DFT results

| compound | space group | functional | compression modulus [GPa] | lab value |
|---|---|---|---|---|
| ZnO | F-43m | PBEsol | 147 | ZnO (wurtzite, P63mc): bulk modulus 139 GPa (low-temperature limit) |
| GaBP<sub>2</sub> | P-4m2 | LDA | 124 | - |
| PtRhCu<sub>6</sub> | P-6m2 | PBEsol | 195 | - |
| sudburyite (PdSb) | P63/mmc | PET-OMAD-S (machine-learned potential) | 112 | - |